Calculated properties

With PET-OMat-S (machine-learned potential), we obtain for CoNiBr4 (P2/m) (remark: doubtful: it includes the strain energy of another functional's geometry) an E_f of -0.47 eV atom⁻¹. With PET-OMat-S (machine-learned potential), we obtain for Sn2Si4C3Ge3 (Cm) an E_f of 0.45 eV atom⁻¹.